Crystal  Symmetry  System  Method  Remark  Static k value
Hf2ZrTiO8  Cmm2  +2.4% biaxial strain in the (001) plane  DFT (PBEsol)  -  142.9
CaHgO₂  P6₃/mmc, hexagonal  -  DFT (PBEsol)  -  7.8
CaPdBi2O6  R3  -  DFT (PBEsol)  doubtful  34.4
ScAlPAs  R3m, rhombohedral  biaxially strained by +1% in the (112̄0) plane  DFT (r2SCAN)  -  11.5
BaV2PdO8  P-3  -2% biaxial strain in the (11-20) plane  DFT (PBEsol)  -  12.0
BaSnS₃  C2/m, monoclinic  -  DFT (PBEsol)  doubtful  21.6
BiSb₃Nb₄O₁₆  P1, triclinic  -  DFT (r2SCAN)  -  29.0
MgZn₃Cl₈  C2, monoclinic  -  DFT (PBEsol)  -  4.9
AcCuOTe  P4/nmm  +2% biaxial strain in the (001) plane, other dimensions held  DFT (PBEsol)  doubtful  20.3
HgGaAlSeTe₃  P1, triclinic  -  DFT (PBEsol)  doubtful  13.9
CaBeSi  F4̄3m, cubic  -  DFT (PBEsol)  doubtful  16.1
Be₂Zn₃CdSeS₃Te₂  P1, triclinic  -  DFT (PBEsol)  -  10.3
RbCl₂  I4/mmm, tetragonal  -  PBEsol+D4  -  9.2
AgZnVSO₃  P1, triclinic  -  DFT (PBEsol)  -  9.7
CaYAgTe₃  Cmcm, orthorhombic  -  DFT (PBEsol)  doubtful  21.5
Sr₂SiO₄  I4/mmm, tetragonal  -  DFT (r2SCAN)  -  17.4
BaAl₂O₄  Ama2, orthorhombic  -  DFT (PBEsol)  -  10.8
Sr₂BiInS₅  Cmc2₁, orthorhombic  -  DFT (PBEsol)  -  23.9
Li₂In₂S₃Se  C2, monoclinic  -  DFT (PBEsol)  -  8.4
MgCd₃S₃Se  Cm, monoclinic  -  DFT (r2SCAN)  -  8.5
NaLi₃Se₂  P4̄m2, tetragonal  -  DFT (PBEsol)  -  8.7
AlScInN₃  P2/m, monoclinic  -  DFT (PBEsol)  -  52.3
Mg₂ZnCdPt₂O₈  Imm2, orthorhombic  -0.5% strain applied along the [010] axis  DFT (PBEsol)  doubtful  10.3
KNa₂CdH₅  Immm, orthorhombic  -  DFT (r2SCAN)  -  14.7